## MgSn2SSe2 (P-3m1)
LDA results
volume: 23.0 Å³/atom

## ordered PbS$_{0.8}$Se$_{0.2}$ (#139)
LDA results
volume: 25.6 Å³/atom

## AlGaZnO$_4$ (#74)
PET-OMat-S+D3(BJ) (machine-learned potential) results
volume: 10.1 Å³/atom

## InAlN2 (P3m1), P3m1 order with 38% unlike pairs
PET-OMat-S (machine-learned potential) results
volume: 13.3 Å³/atom

## W3Ta (P2/m)
GGA-PBE results
volume: 16.5 Å³/atom

## ordered Cd$_{0.5}$Zn$_{0.5}$Ga$_2$O$_4$ (#216), at 20 GPa
GFN1-xTB (tight binding) results
volume: 10.0 Å³/atom

## NiPd$_2$PtSi$_2$ (#115), -0.75% biaxial strain in the (100) plane
GGA-PBEsol results
volume: 14.4 Å³/atom

## Hf$_2$ZnMnO$_6$ (#146)
GGA-PBE results
volume: 12.1 Å³/atom